Zr2SeS3 (C2/m) by r2SCAN+rVV10 -> effective mass of electrons 0.53 m_e